DFT results

crystal	symmetry	theory	result	experiment
Cd2Be3S2Te3	R3m	PET-OMAD-S+D3(BJ) (machine-learned potential)	frequency of the lowest Γ-point optical mode (negative values denote imaginary frequencies) 29.50 cm⁻¹	-
CaMg2H6	P4/mmm	DD-RSH-CAM	calculated smallest valence-to-conduction band gap at the same k-point 4.608 eV	-
AuHg2InTe4	I-42m	vdW-DF2	V/N 39.6 Å³/atom	-
YRu2AlSi	I4mm	MS2	formation energy -0.61 eV per atom	-
SrCuIn3	I4mm	DFT (PBEsol)	bulk elastic modulus 54 GPa	-
PbSnZn2Te4	I-4	HSE12+SOC	V/N 36.7 Å³/atom	-
pyrochlore Lu2V2O7	Fd-3m	PBEsol+U	magnetic moment 0.18 μ_B/atom	saturation moment per atom 0.169 μB (pyrochlore, 4.2 K)
CGe2Pb3Si2	Cm	PBEsol+D3(BJ)	calculated electronic band gap 0.00 eV	-